At the detailed balance with unit sticking on rev-vdW-DF2 level, CH3Cl adsorbed on Al-terminated Ni2Al3(10-11) (remark: this method missed its lab check on binding energies) shows a log10 of the rate constant for desorption in s⁻¹ at 200 °C of 10.4, a log10 of the rate constant for desorption in s⁻¹ at 300 °C of 11.0 and a log10 of the rate constant for desorption in s⁻¹ at 400 °C of 11.4.